HISS predicts that defect complex of an oxygen vacancy and an added hydrogen atom near the a-HfO₂/a-Al₂O₃ heterointerface (0.1 Å from interface 1 on the amorphous Al₂O₃ side) (remark: one site in one model; the glass itself may hold the carrier; the passivant doesn't stay bonded at the defect; the defect moves or rebonds away from this site; its depth differs with its charge; the same calculation in HSE06 missed its lab check) has an E(+4/+3) − EV, with EV of amorphous HfO₂ of 0.40 eV.